DFT results

Compound; Space group; measured; Method; Computed band gap [eV]
dimorphite (As₄S₃); -; -; r²SCAN+D4; 2.31
ordered CuGa₀.₅Al₀.₅Se₂; I-42m; CuGa0.5Al0.5Se2 (alloy): band gap 2.21 eV (single crystal, 10 K, from A exciton series, wavelength-modulated reflectivity); HSE06 hybrid DFT; 1.37